lone rhenium atom on a free-standing one-layer 1H-MoS2 membrane with a top-side S vacancy dimer; r2SCAN+rVV10 (remark: this method missed its lab check; a lower state that displaces an atom of the sheet isn't counted); lowest-energy-site energy with respect to bulk rhenium 2.93 eV; energy of the most strongly bound site measured from the adatom state on the pristine sheet -3.34 eV
one Re atom on free-standing graphene with a four-atom hole (one C and its three neighbours) whose 6 rim atoms each carry one H; r2SCAN+rVV10 (remark: this method missed its lab check); transition-state energy of through-layer migration, bulk rhenium as reference 6.52 eV; saddle-point energy for permeation through the sheet, relative to an adatom on the pristine sheet -1.28 eV